{"compound": "barium bismuth arsenide (Ba₃BiAs₄)", "space_group": "#71", "method": "r²SCAN+rVV10", "volumetric mass density [g/cc]": 5.74, "energy relative to competing phases [meV atom⁻¹]": 44, "crystal binding energy relative to isolated atoms [eV atom⁻¹]": 3.70, "D(EF) [per eV per atom]": 0.36}
{"compound": "zinc-blende GeSi", "space_group": "#216", "method": "r²SCAN+rVV10", "volumetric mass density [g/cc]": 3.95, "energy relative to competing phases [meV atom⁻¹]": 13, "crystal binding energy relative to isolated atoms [eV atom⁻¹]": 4.43}
{"compound": "BaAu2GeSe4", "space_group": "C2221", "method": "r²SCAN+rVV10", "volumetric mass density [g/cc]": 7.07, "energy relative to competing phases [meV atom⁻¹]": -4, "crystal binding energy relative to isolated atoms [eV atom⁻¹]": 3.88}
{"compound": "BiSbTe₃", "space_group": "#10", "method": "r²SCAN+rVV10", "volumetric mass density [g/cc]": 6.97, "energy relative to competing phases [meV atom⁻¹]": 0, "crystal binding energy relative to isolated atoms [eV atom⁻¹]": 2.77}
{"compound": "Ho5SbTe5", "space_group": "C2/m", "method": "r²SCAN+rVV10", "volumetric mass density [g/cc]": 7.84, "energy relative to competing phases [meV atom⁻¹]": 2, "D(EF) [per eV per atom]": 0.30}
{"compound": "manganese nickel phosphide (MnNiP₂)", "space_group": "#26", "method": "r2SCAN", "volumetric mass density [g/cc]": 6.02, "energy relative to competing phases [meV atom⁻¹]": 53, "crystal binding energy relative to isolated atoms [eV atom⁻¹]": 4.15, "D(EF) [per eV per atom]": 0.35}
{"compound": "silver mercury aluminum sulfide (AgHg₂AlS₄)", "space_group": "#121", "method": "r²SCAN+rVV10", "volumetric mass density [g/cc]": 5.95, "energy relative to competing phases [meV atom⁻¹]": 27, "crystal binding energy relative to isolated atoms [eV atom⁻¹]": 3.13}
{"compound": "uranium iron germanide (U₃Fe₄Ge₄)", "space_group": "#71", "method": "r2SCAN", "volumetric mass density [g/cc]": 10.49, "energy relative to competing phases [meV atom⁻¹]": 8, "crystal binding energy relative to isolated atoms [eV atom⁻¹]": 4.88, "D(EF) [per eV per atom]": 0.88}
{"compound": "hafnium nickel phosphide (Hf₂NiP)", "space_group": "#11", "method": "r2SCAN", "volumetric mass density [g/cc]": 11.53, "energy relative to competing phases [meV atom⁻¹]": -54, "crystal binding energy relative to isolated atoms [eV atom⁻¹]": 6.23, "D(EF) [per eV per atom]": 0.51}
{"compound": "palladium(II) selenate", "space_group": "#15", "method": "r2SCAN", "volumetric mass density [g/cc]": 4.49, "energy relative to competing phases [meV atom⁻¹]": 77, "crystal binding energy relative to isolated atoms [eV atom⁻¹]": 3.55}
{"compound": "lanthanum copper zinc oxide (La₇Cu₁₆ZnO₃₂)", "space_group": "#1", "method": "HSE06", "volumetric mass density [g/cc]": 6.45, "energy relative to competing phases [meV atom⁻¹]": 50}
{"compound": "CdAl₄Sb₄S", "space_group": "#82", "method": "r²SCAN+rVV10", "volumetric mass density [g/cc]": 4.42, "energy relative to competing phases [meV atom⁻¹]": 78, "crystal binding energy relative to isolated atoms [eV atom⁻¹]": 3.35}
{"compound": "SrMg(CO₃)₂", "space_group": "#148", "method": "r2SCAN", "volumetric mass density [g/cc]": 3.36, "energy relative to competing phases [meV atom⁻¹]": 10, "crystal binding energy relative to isolated atoms [eV atom⁻¹]": 5.91}
{"compound": "Sc3SiS2", "space_group": "C2/m", "method": "r2SCAN", "volumetric mass density [g/cc]": 3.35, "energy relative to competing phases [meV atom⁻¹]": 17, "crystal binding energy relative to isolated atoms [eV atom⁻¹]": 5.47, "D(EF) [per eV per atom]": 0.28}
{"compound": "Ti2GaSb3", "space_group": "P-4m2", "method": "r2SCAN", "volumetric mass density [g/cc]": 7.24, "crystal binding energy relative to isolated atoms [eV atom⁻¹]": 3.72, "D(EF) [per eV per atom]": 0.42}
{"compound": "intermetallic Y₂MnAl₃", "space_group": "#166", "method": "r2SCAN", "volumetric mass density [g/cc]": 4.32, "energy relative to competing phases [meV atom⁻¹]": -26, "crystal binding energy relative to isolated atoms [eV atom⁻¹]": 4.21, "D(EF) [per eV per atom]": 0.52}